Calculated properties

* Pd4YLa2Ge3 (#115): r2SCAN mean Bader basin volume (La) 22.5 Å³, mean Bader basin volume (Y) 15.7 Å³, mean Bader basin volume (Pd) 21.9 Å³, mean Bader basin volume (Ge) 20.2 Å³
* MgY5 (#8): r2SCAN mean Bader basin volume (Y) 31.2 Å³, mean Bader basin volume (Mg) 32.4 Å³
* NpTl2Br2Cl4 (#12): r2SCAN+U mean Bader basin volume (Tl) 33.8 Å³, mean Bader basin volume (Np) 18.5 Å³, mean Bader basin volume (Br) 38.5 Å³, mean Bader basin volume (Cl) 32.9 Å³
* Ga5Pt3Mg2 (#36): r2SCAN mean Bader basin volume (Mg) 6.1 Å³, mean Bader basin volume (Pt) 26.6 Å³, mean Bader basin volume (Ga) 15.4 Å³
* K3Sc3ZrS8 (R-3m): r2SCAN mean Bader basin volume (K) 21.1 Å³, mean Bader basin volume (Sc) 10.2 Å³, mean Bader basin volume (Zr) 12.4 Å³, mean Bader basin volume (S) 31.4 Å³
* Al3Co2Y (#63): r2SCAN mean Bader basin volume (Y) 16.2 Å³, mean Bader basin volume (Co) 23.6 Å³, mean Bader basin volume (Al) 10.4 Å³
* Ta3NbMn2 (P4/mmm): r2SCAN mean Bader basin volume (Ta) 16.0 Å³, mean Bader basin volume (Nb) 16.5 Å³, mean Bader basin volume (Mn) 14.2 Å³
* MoPdBaO6 (#149): r2SCAN mean Bader basin volume (Ba) 25.7 Å³, mean Bader basin volume (Pd) 11.2 Å³, mean Bader basin volume (Mo) 8.6 Å³, mean Bader basin volume (O) 15.0 Å³
* Sc2Zr3Si4 (P21/c): r2SCAN mean Bader basin volume (Sc) 12.4 Å³, mean Bader basin volume (Zr) 15.5 Å³, mean Bader basin volume (Si) 24.9 Å³
* In3BiS4 (#9): r2SCAN+rVV10 mean Bader basin volume (Bi) 31.2 Å³, mean Bader basin volume (In) 20.1 Å³, mean Bader basin volume (S) 27.9 Å³
* BePbF4 (#141): r2SCAN mean Bader basin volume (Pb) 20.3 Å³, mean Bader basin volume (Be) 1.3 Å³, mean Bader basin volume (F) 16.2 Å³
* Bi2(SO4)3 (R-3c): r2SCAN mean Bader basin volume (Bi) 18.0 Å³, mean Bader basin volume (S) 3.6 Å³, mean Bader basin volume (O) 17.6 Å³
* RbIrP2O8 (#148): r2SCAN mean Bader basin volume (Rb) 28.0 Å³, mean Bader basin volume (Ir) 11.0 Å³, mean Bader basin volume (P) 2.9 Å³, mean Bader basin volume (O) 15.4 Å³
* MnPd12Pt3 (P4/mmm): r2SCAN mean Bader basin volume (Mn) 10.8 Å³, mean Bader basin volume (Pd) 14.8 Å³, mean Bader basin volume (Pt) 16.9 Å³
* C13H13NO2 (Cc): r2SCAN+rVV10 mean Bader basin volume (C) 8.9 Å³, mean Bader basin volume (H) 6.3 Å³, mean Bader basin volume (O) 16.5 Å³, mean Bader basin volume (N) 11.0 Å³
* CsBiCr2O8 (P-3): r2SCAN mean Bader basin volume (Cs) 35.7 Å³, mean Bader basin volume (Bi) 17.6 Å³, mean Bader basin volume (Cr) 7.4 Å³, mean Bader basin volume (O) 18.5 Å³
* Ga3PtBa2 (#25): r2SCAN mean Bader basin volume (Ba) 28.5 Å³, mean Bader basin volume (Pt) 32.0 Å³, mean Bader basin volume (Ga) 25.7 Å³
* Mo13Ta2 (#2): r2SCAN mean Bader basin volume (Ta) 15.0 Å³, mean Bader basin volume (Mo) 16.1 Å³
* IrNi2Se6 (#12): r2SCAN+rVV10 mean Bader basin volume (Ni) 10.6 Å³, mean Bader basin volume (Ir) 17.1 Å³, mean Bader basin volume (Se) 21.7 Å³
* InPt6As (#123): r2SCAN mean Bader basin volume (Pt) 16.8 Å³, mean Bader basin volume (In) 12.8 Å³, mean Bader basin volume (As) 13.6 Å³
* Al4CoSr (#51): r2SCAN mean Bader basin volume (Sr) 19.4 Å³, mean Bader basin volume (Co) 32.2 Å³, mean Bader basin volume (Al) 15.4 Å³
* YCO3F (#189): r2SCAN mean Bader basin volume (Y) 12.0 Å³, mean Bader basin volume (C) 2.8 Å³, mean Bader basin volume (O) 12.8 Å³, mean Bader basin volume (F) 11.7 Å³
* CuAs2 (#14): r2SCAN mean Bader basin volume (Cu) 14.9 Å³, mean Bader basin volume (As) 21.7 Å³
* Zn2Pd2ScLa (#164): r2SCAN mean Bader basin volume (La) 23.6 Å³, mean Bader basin volume (Sc) 11.2 Å³, mean Bader basin volume (Pd) 24.6 Å³, mean Bader basin volume (Zn) 17.4 Å³
* Zn2RuY3 (#123): r2SCAN mean Bader basin volume (Y) 16.4 Å³, mean Bader basin volume (Ru) 27.7 Å³, mean Bader basin volume (Zn) 26.4 Å³
* C36 Mg2Th (#194): r2SCAN mean Bader basin volume (Th) 41.9 Å³, mean Bader basin volume (Mg) 17.0 Å³
* Y4C2BiS (#187): r2SCAN mean Bader basin volume (Y) 15.1 Å³, mean Bader basin volume (C) 21.1 Å³, mean Bader basin volume (Bi) 38.7 Å³, mean Bader basin volume (S) 26.9 Å³
* Ga2AgCa3 (#65): r2SCAN mean Bader basin volume (Ca) 14.9 Å³, mean Bader basin volume (Ag) 33.9 Å³, mean Bader basin volume (Ga) 34.3 Å³
* Ba2PdS3 (Immm): r2SCAN+rVV10 mean Bader basin volume (Ba) 26.4 Å³, mean Bader basin volume (Pd) 22.0 Å³, mean Bader basin volume (S) 28.6 Å³
* Ta2W5Mo5 (C2/m): r2SCAN mean Bader basin volume (Ta) 14.4 Å³, mean Bader basin volume (W) 17.3 Å³, mean Bader basin volume (Mo) 15.6 Å³
* FeCrNb2 (#225): r2SCAN mean Bader basin volume (Nb) 14.9 Å³, mean Bader basin volume (Cr) 13.6 Å³, mean Bader basin volume (Fe) 14.6 Å³
* AuY6Te2 (#189): r2SCAN+rVV10 mean Bader basin volume (Y) 21.6 Å³, mean Bader basin volume (Au) 36.7 Å³, mean Bader basin volume (Te) 39.8 Å³